Calculated properties

According to optB88-vdW, hexagonal Mg1 Ti5 (P-6m2) (at 10 GPa) has an electronic DOS in a window of about ±0.2 eV centered on the Fermi energy of 0.989 states/eV per atom.
At the WC level, tetragonal Ge1 Hf1 V1 (P4/nmm) shows an electronic DOS in a window of about ±0.2 eV centered on the Fermi energy of 0.421 states/eV per atom.
At the SevenNet-l3i5 (machine-learned potential) level, triclinic As10 P2 Ru3 (P-1) shows a B_0 of 110 GPa.
At the DFT-LDA level, cubic C1 Sc1 Zr3 (Pm-3m) shows a lowest optical-branch frequency at the BZ center (negative for an imaginary mode) of 139.7 1/cm.